Simulation summary

With rSCAN, we obtain for a neutral Si vacancy (V_{Si}) (next to 1 Mo, 3 Nb, 5 Si and 1 W) in orthorhombic MoNbSi6W in Fmm2 (calculated in a cell of 27 atoms) (remark: doubtful: the average over energy may be far from the value at the Fermi level itself, and can even change the other way) an electronic density of states near the Fermi level (within about 0.4 eV) of 0.353 states/eV per atom.
With MACE-MPA-0 (machine-learned potential), we obtain for Pt2Al3Ga in Pn-3m a shear sound speed (polycrystalline) of 1.892 km s⁻¹ and a θD from the mean sound velocity of 244.5 K.
Calculations on a nanosheet of monoclinic germanium phosphide (2 layers thick) with PBE0@PBE yield an electron affinity of 3.5 eV.
Calculations on tetragonal Co2HfSi2 in I4/mmm (-1.5% biaxial strain in the (001) plane, indexed on the ordered cell) with DFT-PBEsol yield an electronic density of states near the Fermi level (within about 0.4 eV) of 0.525 states/eV per atom.
With LAK, we obtain for the (100) surface of IrSbS in Pmn21 (3.8 Å film) a calculated min. direct gap of 0.602 eV.
Calculations on the (001) face of rock-salt gadolinium nitride (5.0 Å thick) with DFT-PBE yield an average nearest-neighbor distance ⟨dNN⟩ of 2.266 Å, a slab thickness between the outermost nuclei of 2.379 Å and a minimum interatomic distance of 2.266 Å.
Calculations on the (010) surface of NbVO5 in Cm (9.2 Å film) with DFT-PBE yield an ionization energy of 6.4 eV.
Calculations on Si substituting for As (site 2 of 2) in KNaMg2As2 in Pmm2 (under -1.5% of biaxial strain in the (100) plane, 1 in 8) with MACE-MPA-0 (machine-learned potential) yield an energy of substitution of 1.9 eV.